DFT results

3C-gallium phosphide, N_{P}–S_{P} complex, charge 0, spin 1/2, about Cs symmetry, nucleus: P with 4 Ga at 2.35 to 2.43 Å, 2.43 Å from the atom with the most spin, mean of 2 alike by HSE06 (remark: this charge is never the stable one; the isotropic part lacks core polarization) => ³¹P isotropic hyperfine interaction a_iso 113 MHz, ³¹P dipolar HFC A_dip (A∥ = A_iso + 2A_dip) 11.2 MHz